{"compound": "Rb2GeBr4", "space_group": "Pnma", "method": "derived from HSE06, and from the study of self-trapping (r2SCAN, with the carrier's self-interaction removed)", "theoretical band gap minus the self-trapped hole level depth [eV]": 1.91}
{"compound": "Ta2Si3As", "space_group": "Pmma", "method": "r2SCAN", "ΔH_f [eV/atom]": -0.46}
{"compound": "KCa2Ni2Ru4Si2P4", "space_group": "I4/mmm", "method": "r2SCAN", "magnetic moment per atom [μB/atom]": 0.00}
{"compound": "LuHfF7", "space_group": "P2_1/c", "method": "r2SCAN", "magnetic moment per atom [μB/atom]": 0.00}
{"compound": "Mn(AsF6)2", "space_group": "R-3", "method": "r2SCAN+U+rVV10", "theoretical smallest direct gap [eV]": 4.14}
{"compound": "orthorhombic perovskite KHgF3", "system": "(121) surface", "method": "r2SCAN", "ionization potential (IP) [eV]": 6.64}
{"compound": "Zr5In4", "space_group": "P4/mmm", "method": "r2SCAN", "elastic shear modulus [GPa]": 44, "tensile modulus [GPa]": 115}
{"compound": "La2PtC", "space_group": "Cmcm", "system": "(021) surface", "method": "r2SCAN", "γ_surf [J/m^2]": 0.77}
{"compound": "La22YThOTe46", "space_group": "P1", "method": "r2SCAN", "ΔH_f [eV/atom]": -1.64}
{"compound": "Mg3Cr2F12", "space_group": "P2_12_12", "system": "(013) surface", "method": "r2SCAN", "energy of adsorption of CO using the density functional chosen for this attempt [eV]": -1.17, "intramolecular bond distance in adsorbed CO [Å]": 1.117}
{"compound": "TiNiRh2", "space_group": "Cmcm", "method": "r2SCAN", "energy of the lowest non-ferromagnetic order relative to the ferromagnetic state [meV per magnetic atom]": 22}
{"compound": "CoNi2Cu4", "space_group": "R-3m", "system": "(0001) surface, sites: 1", "method": "RPA, on RPBE's structures", "RPA adsorption energy of H [eV]": -0.19, "RPA adsorption energy of S [eV]": -1.32, "RPA adsorption energy difference ΔE_H* − ΔE_S* [eV]": 1.13}
{"compound": "cubic K2Sn2O3", "system": "(100) surface", "method": "r2SCAN", "γ_surf [J/m^2]": 0.54}
{"compound": "Cs2Cd3S4", "space_group": "Ibam", "system": "neutral Cd vacancy defect, Cd-rich", "method": "r2SCAN+rVV10", "formation enthalpy [eV]": 3.05}
{"compound": "Sm4RhSn4", "space_group": "C2/m", "method": "r2SCAN", "cell volume per atom [Å3/atom]": 26.8}
{"compound": "Mg4CdO5", "space_group": "I4/m", "method": "r2SCAN", "ΔH_f [eV/atom]": -2.58}
{"compound": "Sr3Sc2O5Cl2", "space_group": "I4/mmm", "method": "r2SCAN", "ΔH_f [eV/atom]": -3.37}
{"compound": "Ni2Pt7", "space_group": "P-31m", "method": "r2SCAN", "theoretical energy gap [eV]": 0.00}
{"compound": "Cs3SeS4", "space_group": "P-1", "method": "r2SCAN+rVV10", "elastic shear modulus [GPa]": 5, "tensile modulus [GPa]": 14}
{"compound": "Ba3Sr9Bi4I4Br8", "space_group": "C2", "system": "(021) surface", "method": "r2SCAN", "γ_surf [J/m^2]": 0.24}
{"compound": "BaZr2IrTe6", "space_group": "C2/m", "method": "r2SCAN", "ΔH_f [eV/atom]": -0.98}
{"compound": "BaSrSc6Ti2Os6Sb2", "space_group": "P4mm", "method": "phonons alone in r2SCAN, at 300 K", "electron MFP at 300 K from r²SCAN [nm]": 9.6}
{"compound": "KLi3Mg4V4Si16O48", "space_group": "P-1", "method": "r2SCAN", "bulk modulus B_0 [GPa]": 52}
{"compound": "OsIr", "space_group": "P4/mmm", "method": "r2SCAN", "elastic shear modulus [GPa]": 272, "tensile modulus [GPa]": 667}
{"compound": "Rb6OSeF2", "space_group": "R-3", "method": "r2SCAN", "bulk modulus B_0 [GPa]": 15}
{"compound": "Zn7HfPO4N5", "space_group": "Cc", "method": "r2SCAN", "elastic shear modulus [GPa]": 56, "tensile modulus [GPa]": 148}
{"compound": "Ti8TaW11N20", "space_group": "P4mm", "system": "(001) surface", "method": "r2SCAN", "γ_surf [J/m^2]": 1.25}
{"compound": "Ba3TiCo11As36", "space_group": "P-3", "method": "r2SCAN", "elastic shear modulus [GPa]": 78, "tensile modulus [GPa]": 188}
{"compound": "NiInSb2", "space_group": "I-42d", "system": "(110) surface, no spin", "method": "r2SCAN+rVV10", "γ_surf [J/m^2]": 0.41}
{"compound": "Hf3SnN2", "space_group": "P6_3/mmc", "method": "r2SCAN", "ρ_calc [g cm⁻³]": 12.71, "energy relative to competing phases [meV/atom]": 52, "cohesive energy E_c [eV/atom]": 6.68, "DOS(E_F) [per eV per atom]": 0.24}
{"compound": "orthorhombic CaTa2O6", "method": "r2SCAN", "ρ_calc [g cm⁻³]": 7.41, "energy relative to competing phases [meV/atom]": -29, "cohesive energy E_c [eV/atom]": 7.18}
{"compound": "Zr6In2N", "space_group": "Fm-3m", "system": "(111) surface", "method": "r2SCAN", "work function Φ [eV]": 4.01}